Simulation summary

Task: estimate the r2SCAN result for In2Nb3Cl9 (C2/m).
Answer: C46 -0.6 GPa